Within HSE06 + transition-state theory with r²SCAN prefactors, interstitial H in amorphous InGaZnO4 of low density (4.75 g/cm³) (mean over samples) (remark: a learned potential made the glass; the activation energy is too high, to judge by measurements) is found to have a common logarithm of the defect's effective diffusion coefficient in cm² s⁻¹, 100 °C, E<sub>F</sub> = E<sub>C</sub>, trapping at charge -1 included of -20.5, a common logarithm of the defect's effective diffusion coefficient in cm² s⁻¹, 200 °C, E<sub>F</sub> = E<sub>C</sub>, trapping at charge -1 included of -16.6, a common logarithm of the defect's effective diffusion coefficient in cm² s⁻¹, 300 °C, E<sub>F</sub> = E<sub>C</sub>, trapping at charge -1 included of -14.0 and a common logarithm of the defect's effective diffusion coefficient in cm² s⁻¹, 400 °C, E<sub>F</sub> = E<sub>C</sub>, trapping at charge -1 included of -12.2.
Within HSE06 + transition-state theory with r²SCAN prefactors, O-site vacancy in 1:5 Ga:Zn amorphous oxide (cation atomic ratio) (structure 1, 150 atoms per cell) (remark: a learned potential made the glass; not checked against measurements) is found to have a common logarithm of the defect's diffusion coefficient in cm² s⁻¹, charge state +2, 100 °C of -20.9, a common logarithm of the defect's diffusion coefficient in cm² s⁻¹, charge state +2, 200 °C of -16.7, a common logarithm of the defect's diffusion coefficient in cm² s⁻¹, charge state +2, 300 °C of -14.1 and a common logarithm of the defect's diffusion coefficient in cm² s⁻¹, charge state +2, 400 °C of -12.2.
Within HSE06 + transition-state theory with r²SCAN prefactors, hydrogen interstitial (H_i) in amorphous In-Ge oxide with In:Ge = 5:1 (structure 1, 155 atoms per cell) (remark: a learned potential made the glass; the activation energy is too high, to judge by measurements on In-Ga-Zn oxides) is found to have a common logarithm of the defect's diffusion coefficient in cm² s⁻¹, charge state +1, 100 °C of -12.7, a common logarithm of the defect's diffusion coefficient in cm² s⁻¹, charge state +1, 200 °C of -10.4, a common logarithm of the defect's diffusion coefficient in cm² s⁻¹, charge state +1, 300 °C of -9.0 and a common logarithm of the defect's diffusion coefficient in cm² s⁻¹, charge state +1, 400 °C of -8.0.
Within r²SCAN + transition-state theory, H at an interstitial site in amorphous In-Hf-Zn oxide (In:Hf:Zn = 3:1:2 at. ratio) (structure 2, 145 atoms per cell) (remark: a learned potential made the glass; the activation energy is too high, to judge by measurements on In-Ga-Zn oxides) is found to have a common logarithm of the defect's diffusion coefficient in cm² s⁻¹, charge state +1, 100 °C of -15.6, a common logarithm of the defect's diffusion coefficient in cm² s⁻¹, charge state +1, 200 °C of -12.6, a common logarithm of the defect's diffusion coefficient in cm² s⁻¹, charge state +1, 300 °C of -10.6 and a common logarithm of the defect's diffusion coefficient in cm² s⁻¹, charge state +1, 400 °C of -9.2.
O-site vacancy in 3:1 In:Ga amorphous oxide (cation atomic ratio) (structure 5, 180 atoms per cell) was studied in HSE06 + transition-state theory with r²SCAN prefactors (remark: a learned potential made the glass; not checked against measurements; corrected for the glass's own relaxation), where its common logarithm of the defect's diffusion coefficient in cm² s⁻¹, charge state +2, 100 °C equals -21.2 and its common logarithm of the defect's diffusion coefficient in cm² s⁻¹, charge state +2, 200 °C equals -17.0.
Within HSE06 (relaxed in HSE06) + transition-state theory with r²SCAN prefactors, interstitial H in amorphous In-Mg oxide (In:Mg = 5:1) (145-atom sample no. 1) (remark: a learned potential made the glass; the activation energy is too high, to judge by measurements on In-Ga-Zn oxides) is found to have a common logarithm of the defect's diffusion coefficient in cm² s⁻¹, charge state +1, 100 °C of -19.1, a common logarithm of the defect's diffusion coefficient in cm² s⁻¹, charge state +1, 200 °C of -15.5, a common logarithm of the defect's diffusion coefficient in cm² s⁻¹, charge state +1, 300 °C of -13.3 and a common logarithm of the defect's diffusion coefficient in cm² s⁻¹, charge state +1, 400 °C of -11.7.
hydrogen interstitial (H_i) in amorphous SnO<sub>2</sub> (structure 5, 156 atoms per cell) was studied in HSE06 (relaxed in HSE06) + transition-state theory with r²SCAN prefactors (remark: a learned potential made the glass; the activation energy is too high, to judge by measurements on In-Ga-Zn oxides), where its common logarithm of the defect's diffusion coefficient in cm² s⁻¹, charge state +1, 100 °C equals -16.0, its common logarithm of the defect's diffusion coefficient in cm² s⁻¹, charge state +1, 200 °C equals -13.0, its common logarithm of the defect's diffusion coefficient in cm² s⁻¹, charge state +1, 300 °C equals -10.9 and its common logarithm of the defect's diffusion coefficient in cm² s⁻¹, charge state +1, 400 °C equals -9.5.
interstitial H in amorphous In-Si oxide (In:Si = 14:1) (152-atom sample no. 3) was studied in HSE06 + transition-state theory with r²SCAN prefactors (remark: a learned potential made the glass; the activation energy is too high, to judge by measurements on In-Ga-Zn oxides), where its common logarithm of the defect's diffusion coefficient in cm² s⁻¹, charge state +1, 100 °C equals -18.4, its common logarithm of the defect's diffusion coefficient in cm² s⁻¹, charge state +1, 200 °C equals -14.8, its common logarithm of the defect's diffusion coefficient in cm² s⁻¹, charge state +1, 300 °C equals -12.4 and its common logarithm of the defect's diffusion coefficient in cm² s⁻¹, charge state +1, 400 °C equals -10.8.
Within HSE06 (relaxed in HSE06) + transition-state theory with r²SCAN prefactors, hydrogen interstitial (H_i) in amorphous In-Ga oxide with In:Ga = 1:2 (mean across samples) (remark: a learned potential made the glass; the activation energy is too high, to judge by measurements) is found to have a common logarithm of the defect's diffusion coefficient in cm² s⁻¹, charge state +1, 100 °C of -19.0.
Within HISS + transition-state theory with r²SCAN prefactors, hydrogen interstitial (H_i) in amorphous In-W oxide with In:W = 5:1 (structure 3, 165 atoms per cell) (remark: a learned potential made the glass; the activation energy is too high, to judge by measurements on In-Ga-Zn oxides) is found to have a common logarithm of the defect's diffusion coefficient in cm² s⁻¹, charge state +1, 100 °C of -18.0, a common logarithm of the defect's diffusion coefficient in cm² s⁻¹, charge state +1, 200 °C of -14.5, a common logarithm of the defect's diffusion coefficient in cm² s⁻¹, charge state +1, 300 °C of -12.3 and a common logarithm of the defect's diffusion coefficient in cm² s⁻¹, charge state +1, 400 °C of -10.7.
interstitial H in amorphous Ga-Zn oxide (Ga:Zn = 1:1) (mean over samples) was studied in r²SCAN + transition-state theory (remark: a learned potential made the glass; the activation energy is too high, to judge by measurements), where its common logarithm of the defect's effective diffusion coefficient in cm² s⁻¹, 100 °C, E<sub>F</sub> = E<sub>C</sub>, trapping at charge -1 included equals -16.2.
Within HISS + transition-state theory with r²SCAN prefactors, H at an interstitial site in amorphous In-Ga-Zn oxide (In:Ga:Zn = 2:3:1 at. ratio) (structure 6, 174 atoms per cell) (remark: a learned potential made the glass; the activation energy is too high, to judge by measurements) is found to have a common logarithm of the defect's diffusion coefficient in cm² s⁻¹, charge state +1, 100 °C of -20.1, a common logarithm of the defect's diffusion coefficient in cm² s⁻¹, charge state +1, 200 °C of -16.3, a common logarithm of the defect's diffusion coefficient in cm² s⁻¹, charge state +1, 300 °C of -13.8 and a common logarithm of the defect's diffusion coefficient in cm² s⁻¹, charge state +1, 400 °C of -12.0.
H at an interstitial site in amorphous In-Ga-Mg oxide (In:Ga:Mg = 1:1:1 at. ratio) (structure 5, 154 atoms per cell) was studied in HSE06 (relaxed in HSE06) + transition-state theory with r²SCAN prefactors (remark: a learned potential made the glass; the activation energy is too high, to judge by measurements on In-Ga-Zn oxides), where its common logarithm of the defect's effective diffusion coefficient in cm² s⁻¹, 100 °C, E<sub>F</sub> = E<sub>C</sub>, trapping at charge -1 included equals -26.2, its common logarithm of the defect's effective diffusion coefficient in cm² s⁻¹, 200 °C, E<sub>F</sub> = E<sub>C</sub>, trapping at charge -1 included equals -20.6, its common logarithm of the defect's effective diffusion coefficient in cm² s⁻¹, 300 °C, E<sub>F</sub> = E<sub>C</sub>, trapping at charge -1 included equals -16.9 and its common logarithm of the defect's effective diffusion coefficient in cm² s⁻¹, 400 °C, E<sub>F</sub> = E<sub>C</sub>, trapping at charge -1 included equals -14.4.
H at an interstitial site in amorphous In-W-Zn oxide (In:W:Zn = 3:1:2 at. ratio) (structure 3, 155 atoms per cell) was studied in HSE06 + transition-state theory with r²SCAN prefactors (remark: a learned potential made the glass; the activation energy is too high, to judge by measurements on In-Ga-Zn oxides), where its common logarithm of the defect's diffusion coefficient in cm² s⁻¹, charge state +1, 100 °C equals -18.3, its common logarithm of the defect's diffusion coefficient in cm² s⁻¹, charge state +1, 200 °C equals -14.6, its common logarithm of the defect's diffusion coefficient in cm² s⁻¹, charge state +1, 300 °C equals -12.3 and its common logarithm of the defect's diffusion coefficient in cm² s⁻¹, charge state +1, 400 °C equals -10.7.
H at an interstitial site in amorphous In-Ga-Zn oxide (In:Ga:Zn = 1:3:6 at. ratio) (structure 1, 154 atoms per cell) was studied in HSE06 (relaxed in HSE06) + transition-state theory with r²SCAN prefactors (remark: a learned potential made the glass; the activation energy is too high, to judge by measurements), where its common logarithm of the defect's effective diffusion coefficient in cm² s⁻¹, 100 °C, E<sub>F</sub> = E<sub>C</sub>, trapping at charge -1 included equals -16.5, its common logarithm of the defect's effective diffusion coefficient in cm² s⁻¹, 200 °C, E<sub>F</sub> = E<sub>C</sub>, trapping at charge -1 included equals -13.3, its common logarithm of the defect's effective diffusion coefficient in cm² s⁻¹, 300 °C, E<sub>F</sub> = E<sub>C</sub>, trapping at charge -1 included equals -11.3 and its common logarithm of the defect's effective diffusion coefficient in cm² s⁻¹, 400 °C, E<sub>F</sub> = E<sub>C</sub>, trapping at charge -1 included equals -9.8.
hydrogen interstitial (H_i) in amorphous In-Si oxide with In:Si = 5:1 (structure 4, 155 atoms per cell) was studied in r²SCAN + transition-state theory (remark: a learned potential made the glass; the activation energy is too high, to judge by measurements on In-Ga-Zn oxides), where its common logarithm of the defect's diffusion coefficient in cm² s⁻¹, charge state +1, 100 °C equals -19.8, its common logarithm of the defect's diffusion coefficient in cm² s⁻¹, charge state +1, 200 °C equals -15.8, its common logarithm of the defect's diffusion coefficient in cm² s⁻¹, charge state +1, 300 °C equals -13.2 and its common logarithm of the defect's diffusion coefficient in cm² s⁻¹, charge state +1, 400 °C equals -11.3.
O-site vacancy in 1:1 In:Zn amorphous oxide (cation atomic ratio) (structure 3, 162 atoms per cell) was studied in r²SCAN + transition-state theory (remark: a learned potential made the glass; not checked against measurements; corrected for the glass's own relaxation), where its common logarithm of the defect's diffusion coefficient in cm² s⁻¹, charge state +2, 100 °C equals -15.5, its common logarithm of the defect's diffusion coefficient in cm² s⁻¹, charge state +2, 200 °C equals -12.7 and its common logarithm of the defect's diffusion coefficient in cm² s⁻¹, charge state +2, 300 °C equals -10.8.
Within HISS + transition-state theory with r²SCAN prefactors, interstitial H in amorphous In-Zn oxide (In:Zn = 5:1) (174-atom sample no. 4) (remark: a learned potential made the glass; the activation energy is too high, to judge by measurements) is found to have a common logarithm of the defect's diffusion coefficient in cm² s⁻¹, charge state +1, 100 °C of -20.9, a common logarithm of the defect's diffusion coefficient in cm² s⁻¹, charge state +1, 200 °C of -16.6, a common logarithm of the defect's diffusion coefficient in cm² s⁻¹, charge state +1, 300 °C of -13.8 and a common logarithm of the defect's diffusion coefficient in cm² s⁻¹, charge state +1, 400 °C of -11.8.
Within HSE06 (relaxed in HSE06) + transition-state theory with r²SCAN prefactors, H at an interstitial site in amorphous In-Ga-Zn oxide (In:Ga:Zn = 1:1:2 at. ratio) (structure 8, 162 atoms per cell) (remark: a learned potential made the glass; the activation energy is too high, to judge by measurements) is found to have a common logarithm of the defect's diffusion coefficient in cm² s⁻¹, charge state +1, 100 °C of -15.6, a common logarithm of the defect's diffusion coefficient in cm² s⁻¹, charge state +1, 200 °C of -12.7, a common logarithm of the defect's diffusion coefficient in cm² s⁻¹, charge state +1, 300 °C of -10.8 and a common logarithm of the defect's diffusion coefficient in cm² s⁻¹, charge state +1, 400 °C of -9.5.